1. orthorhombic Cs2K2MgIn2As4 in Pbcm, #57: r2SCAN+rVV10 volume 32.8 Å³ per atom
2. KTi3Sb5 in P6/mmm: r2SCAN+rVV10 volume 27.4 Å³ per atom